At the GGA-PBE level, a (110) slab of rocksalt magnesium oxide (thickness t = 7.4 Å) shows an ionization potential of 4.60 eV. Experiment gives MgO (Fm-3m) an ionisation energy of 9.1 eV (UPS).